With MACE-MPA-0+D3(BJ) (machine-learned potential), we obtain for rhombohedral BaB2HfO6 in #148 (uniaxial strain ε = +2% along [11-20]) (remark: without LO-TO splitting) a highest-frequency Γ mode without LO–TO splitting of 1198 cm-1.